According to VASP (PBEsol with hybrid band edges), 4H-SiC, doped with 10^20.15 cm⁻³ Ga, grown at 2200 °C with anion share 1 (remark: in holes, at the solubility limit) has a log10 of the doping limit per cm³ of 15.88.
At the r2SCAN meta-GGA level, CsNa3O2 (R3m) shows a net magnetic moment of 0.00 μB/atom.